[r2SCAN meta-GGA] BaGeWO6 (space group P-31c): G = 42.5 GPa, Young modulus = 112 GPa, Poisson ratio (ν) = 0.32, calculated density = 6.21 g/cm^3, hydrostatic bulk modulus = 94.9 GPa, universal anisotropy factor AU = 1.8
[r2SCAN meta-GGA] HfZr4C4 (space group I4/m): magnitude of the Zr quadrupole coupling constant = 27.0 MHz, max. NQR freq. (Zr) = 8.05 MHz, principal EFG component Vzz at the C site = -0.80 ×10²¹ V/m², EFG asymmetry parameter η at the C site = 0.43
[HSE06 hybrid DFT] Na2UTiTe4 (space group P2/m): calculated bandgap energy = 0.66 eV
[HSE06 hybrid DFT] Cs3TlV2Cl9 (space group C2/m): maximum magnitude of the atomic-sphere moment μ(V) = 2.38 μ_B
[r²SCAN+rVV10] Bi2TeSI2 (space group Pm): calculated bandgap energy = 1.59 eV
[r2SCAN meta-GGA] Y4ScS4 (space group I4/m): worst-axis ρ0λ = 18.6 ×10⁻¹⁶ Ω m²
[r²SCAN+rVV10] EuCdBi2 (space group I4/mmm): mean Bader effective charge QB of Eu = 1.28 e, mean Bader effective charge QB of Cd = 0.07 e, mean Bader effective charge QB of Bi = -0.68 e
[HSE06 hybrid DFT] NaOs(PO4)2 (space group C2/m): calculated bandgap energy = 2.34 eV